{"compound": "ScTaO4 (scandium tantalum oxide)", "space_group": "P-4m2, no. 115", "system": "at 5 GPa", "method": "PBEsol", "calculated minimum direct band gap [eV]": 2.938}